Calculated properties

At the r2SCAN with HSE06 band edges level, the point defect Nb_Hf in hexagonal Hf1 O9 Si3 Sr1 (space group P-6c2, no. 188) (optimal growth conditions for forming the defect) shows an energy of defect formation with the Fermi level at the gap centre of -0.38 eV.
According to DFT (r2SCAN), BaAl4O7 (space group C2/c) has a Fröhlich polaron coupling constant for holes of 10.4.
At the DFT (r2SCAN) level, tetragonal intermetallic Li5HgCd4 (space group P4/mmm, no. 123) shows a main component Vzz of the EFG tensor at Hg of -5.68 ×10²¹ V/m², a (Vxx − Vyy)/Vzz at the Hg site of 0.00, a Hg NQCC (absolute value) of 53.1 MHz and a highest nuclear quadrupole resonance frequency of mercury of 26.6 MHz.
According to HSE06 with spin–orbit coupling, the interface of InAlN (In fraction 0.3125) with InGaN (In fraction 0.1875) on a (0001) GaN substrate (remark: this method failed a lab check: barrier for holes) has a VBO (In0.3125Al0.6875N relative to In0.1875Ga0.8125N) of -0.373 eV.
At the DFT (r2SCAN) level, the 193Ir Mössbauer spectrum of orthorhombic calcium iridium copper silicide Ca3Ir2Cu2Si4 (space group Immm, no. 71) shows a quadrupole splitting ΔEQ of Ir of 2.28 mm/s, a main component Vzz of the EFG tensor at Ir of 14.8 ×10²¹ V/m² and a (Vxx − Vyy)/Vzz at the Ir site of 0.02.
At the DFT (r2SCAN) level, monoclinic Cu2 Se3 Si1 Te1 Zn1 (space group Cm, no. 8) shows a root-mean-square displacement of copper atoms along a at 298 K of 0.126 Å, an rms displacement of Cu along the b axis at 298 K of 0.127 Å, an rms displacement of Cu along c at 298 K of 0.126 Å, a root-mean-square displacement of zinc atoms along a at 298 K of 0.111 Å, an rms displacement of Zn along the b axis at 298 K of 0.119 Å and an rms displacement of Zn along c at 298 K of 0.115 Å.
At the r2SCAN+rVV10 level, monoclinic potassium lanthanum neptunium telluride K3LaNp2Te6 (space group C2/m, no. 12) shows an average atomic basin volume of potassium from Bader analysis of 22.5 Å3, an average atomic basin volume of lanthanum from Bader analysis of 23.7 Å3, an average atomic basin volume of neptunium from Bader analysis of 24.2 Å3 and an average atomic basin volume of tellurium from Bader analysis of 51.4 Å3.
According to hybrid DFT (HSE06), the point defect N_C in 3C-SiC (space group F-43m, no. 216) (remark: further charges may be stable) has a charge-state transition level (+/0) referenced to the VBM of 2.19 eV. Experiment gives SiC (3C, F-43m) a defect level below the conduction band of 0.053 eV (for N, donor, optical ionisation energy).
At the HSE06 with spin–orbit coupling level, holes in the valence band of monoclinic niobium palladium sulfide Nb2PdS6 (space group C2/m, no. 12) shows a thermoelectric power (TEP) at 900 K with doping of 1e+18 per cubic centimetre of 1 μV/K.
At the r2SCAN with spin–orbit coupling level, tetragonal intermetallic YMn2Ga4 (space group I4/mmm, no. 139) shows a Mn orbital moment for magnetization along the c axis of 0.009 μ_B and a Mn orbital moment for magnetization along the a axis of 0.013 μ_B.
At the hybrid DFT (HSE06) level, the point defect F_Se in triclinic Ag2 Ba1 S3 Se1 Sn1 (space group P1, no. 1) shows a charge-state transition level (+/-) referenced to the VBM of 0.48 eV and a charge-state transition level (+/-) under the CBM of 0.73 eV.
According to DFT (r2SCAN), tetragonal titanium platinum antimonide Ti5PtSb2 (space group I4/mcm, no. 140) has a main component Vzz of the EFG tensor at Pt of -11.3 ×10²¹ V/m² and a (Vxx − Vyy)/Vzz at the Pt site of 0.00.
At the r2SCAN with HSE06 band edges level, the point defect Nb_Ti in α-Bi2Ti4O11 (at (0.05, 0.25, 0.64), Wyckoff 8f, defect E_form minimized over allowed chemical potentials) shows an energy of defect formation with the Fermi level at the gap centre of -0.62 eV.
According to r2SCAN+rVV10, Pd7Se4(010) deposited on cubic GeTe(110) has a potential step due to the interface dipole of 0.32 eV.
At the r2SCAN+rVV10 level, the 193Ir Mössbauer spectrum of Y6IrTe5 (space group C2/m) shows a quadrupole splitting ΔEQ of Ir of 1.93 mm/s, a main component Vzz of the EFG tensor at Ir of 12.5 ×10²¹ V/m² and a (Vxx − Vyy)/Vzz at the Ir site of 0.04.
At the r2SCAN with spin–orbit coupling level, tetragonal barium iron selenide BaFe2Se4 (space group I4/m, no. 87) shows a Fe orbital moment for magnetization along the c axis of 0.070 μ_B and a Fe orbital moment for magnetization along the a axis of 0.070 μ_B.
At the DFT (r2SCAN) level, orthorhombic Gd2 Ir2 La1 Mg3 Pt1 (space group Amm2, no. 38) shows a main component Vzz of the EFG tensor at Ir of 16.7 ×10²¹ V/m², a (Vxx − Vyy)/Vzz at the Ir site of 0.68, an Ir NQCC (absolute value) of 330 MHz and a highest nuclear quadrupole resonance frequency of iridium of 177 MHz.
According to r2SCAN with spin–orbit coupling, orthorhombic Ge1 La1 Mn2 N1 (space group Cmcm, no. 63) has an orbital magnetic moment of manganese with spins along the b axis of 0.010 μ_B and a Mn orbital moment for magnetization along the a axis of 0.007 μ_B.
According to r2SCAN with HSE06 band edges, the point defect Nb_i in orthorhombic magnesium niobium oxide Mg3Nb2O8 (space group Cmce, no. 64) has a charge-state transition level (5+/4+) referenced to the VBM of 2.45 eV, a charge-state transition level (5+/4+) under the CBM of 3.66 eV, a charge-state transition level (2+/+) referenced to the VBM of 4.00 eV, a charge-state transition level (2+/+) under the CBM of 2.11 eV, a charge-state transition level (-/2-) referenced to the VBM of 5.56 eV and a charge-state transition level (-/2-) under the CBM of 0.55 eV.
According to DFT (r2SCAN), monoclinic B3 Ga2 Li2 O9 Rb1 (space group P2/c, no. 13) (calculated at 300 K) has a median phonon MFP for thermal transport of 11 nm and a median lifetime of the phonons responsible for heat conduction of 4.7 ps.
According to DFT (r2SCAN), the 197Au Mössbauer spectrum of monoclinic gold aluminum sulfide AuAlS2 (space group Cc, no. 9) has a quadrupole splitting ΔEQ of Au of -4.96 mm/s, a main component Vzz of the EFG tensor at Au of -45.7 ×10²¹ V/m² and a (Vxx − Vyy)/Vzz at the Au site of 0.37.
At the DFT (r2SCAN) level, tetragonal intermetallic LaCo2Zn9 (space group I4_1/amd, no. 141) shows a main component Vzz of the EFG tensor at La of 1.10 ×10²¹ V/m², a (Vxx − Vyy)/Vzz at the La site of 0.00, a La NQCC (absolute value) of 5.50 MHz, a highest nuclear quadrupole resonance frequency of lanthanum of 1.18 MHz, a main component Vzz of the EFG tensor at Co of 5.78 ×10²¹ V/m² and a (Vxx − Vyy)/Vzz at the Co site of 0.43.
According to DFT (r2SCAN), Sc8MnAl2 (space group Immm) has a mean spins by Hirshfeld partitioning (Mn) of 3.03 μB.
According to r2SCAN+rVV10, the 197Au Mössbauer spectrum of monoclinic cesium gold hydride Cs6AuH5 (space group C2/m, no. 12) has a quadrupole splitting ΔEQ of Au of -0.07 mm/s, a main component Vzz of the EFG tensor at Au of -0.66 ×10²¹ V/m² and a (Vxx − Vyy)/Vzz at the Au site of 0.66.